Crystal, Space group, System, Method, Result
triclinic Ge2HgO5, "P-1, No. 2", -, r²SCAN, length of lattice vector a 5.466 angstrom; unit-cell parameter b 5.556 angstrom; lattice parameter c 7.077 angstrom; density 7.497 g cm⁻³; mean NN distance 1.845 angstrom
V2W2Mo3, C2/m, -0.75% biaxial strain in the (001) plane, r²SCAN, length of lattice vector a 9.262 angstrom; unit-cell parameter b 4.377 angstrom; lattice parameter c 5.187 angstrom; density 12.02 g cm⁻³; mean NN distance 2.656 angstrom; minimum distance from W to its nearest neighbors 2.650 angstrom
W2ReSSe5, Cm, +3% biaxial strain in the (001) plane, r2SCAN+D3(BJ), length of lattice vector a 5.848 angstrom; unit-cell parameter b 10.06 angstrom; lattice parameter c 6.627 angstrom; density 8.720 g cm⁻³; mean NN distance 2.473 angstrom; minimum distance from Re to its nearest neighbors 2.379 angstrom
orthorhombic InPd2Pt3, "Fddd, No. 70", at p = 5 GPa, r²SCAN, length of lattice vector a 5.640 angstrom; unit-cell parameter b 7.840 angstrom; lattice parameter c 16.77 angstrom; density 16.35 g cm⁻³; mean NN distance 2.758 angstrom; minimum distance from In to its nearest neighbors 2.771 angstrom